DFT results

| formula | symmetry | functional | remark | result | measured |
|---|---|---|---|---|---|
| CrPdF6 | P-1, No. 2 | r2SCAN+U | - | highest magnetic moment on any atom 2.29 μ_B; net magnetization 0.00 T; energy change from FM to the most stable non-FM ordering -31 meV per magnetic atom | - |
| CsFe2O4 | P-1 | r2SCAN+U | - | highest magnetic moment on any atom 3.94 μ_B; energy change from FM to the most stable non-FM ordering -52 meV per magnetic atom | - |
| FeMnTl2S4 | C2, No. 5 | r2SCAN | the magnetic order is undecided | highest magnetic moment on any atom 3.28 μ_B; net magnetization 0.00 T; energy change from FM to the most stable non-FM ordering -422 meV per magnetic atom | - |
| Ca3CdCr8O16 | P-4m2 | r2SCAN+U | - | highest magnetic moment on any atom 2.50 μ_B; net magnetization 0.86 T; energy change from FM to the most stable non-FM ordering 2 meV per magnetic atom | - |
| NiK2Br6 | Fm-3m, No. 225 | r2SCAN+rVV10 | - | highest magnetic moment on any atom 1.59 μ_B; net magnetization 0.18 T | - |
| MoTl3Cl5 | C2, No. 5 | r2SCAN+U+rVV10 | - | highest magnetic moment on any atom 2.62 μ_B; net magnetization 0.00 T; energy change from FM to the most stable non-FM ordering -166 meV per magnetic atom | - |
| NaVCl3 | Cmcm | PBE | - | highest magnetic moment on any atom 2.22 μ_B; net magnetization 0.00 T; energy change from FM to the most stable non-FM ordering -225 meV per magnetic atom | - |
| PdMnRb2Cl6 | P4/mmm, No. 123 | r2SCAN+U | - | highest magnetic moment on any atom 4.37 μ_B; net magnetization 0.00 T; energy change from FM to the most stable non-FM ordering -62 meV per magnetic atom | - |
| Fe3TcO6 | P1 | r2SCAN+U | - | highest magnetic moment on any atom 3.87 μ_B; net magnetization 0.33 T | - |
| NiLiO2 | P21/c, No. 14 | r2SCAN+U+rVV10 | - | highest magnetic moment on any atom 0.98 μ_B; net magnetization 0.00 T; energy change from FM to the most stable non-FM ordering -3 meV per magnetic atom | - |
| CoLaO3 | Pnma, No. 62 | r2SCAN+U | - | highest magnetic moment on any atom 2.90 μ_B; net magnetization 0.00 T; energy change from FM to the most stable non-FM ordering -68.2 meV per magnetic atom | CoLaO3 (phase not stated): saturation moment per atom = 0.14 μB (epitaxial film under tensile strain) |
| CrKF6 | R-3, No. 148 | r2SCAN+U | the magnetic order is undecided | highest magnetic moment on any atom 0.87 μ_B; net magnetization 0.11 T; energy change from FM to the most stable non-FM ordering 0.0 meV per magnetic atom | - |
| Gd2CdS4 | Fd-3m | PBE | - | highest magnetic moment on any atom 6.89 μ_B; net magnetization 0.00 T; energy change from FM to the most stable non-FM ordering -5 meV per magnetic atom | - |
| VTiO4 | Cmmm, No. 65 | HSE06 | - | highest magnetic moment on any atom 0.82 μ_B; net magnetization 0.19 T; energy change from FM to the most stable non-FM ordering 5 meV per magnetic atom | - |
| Co8Ba8O23 | Amm2, No. 38 | r2SCAN | the magnetic order is undecided | highest magnetic moment on any atom 2.74 μ_B; net magnetization 0.05 T; spin polarization ratio at the Fermi energy (absolute value) 15 %; energy change from FM to the most stable non-FM ordering -21 meV per magnetic atom | - |
| Fe2MnSiN4 | Pmn21, No. 31 | r2SCAN | - | highest magnetic moment on any atom 3.77 μ_B; net magnetization 0.00 T; energy change from FM to the most stable non-FM ordering -526.4 meV per magnetic atom | - |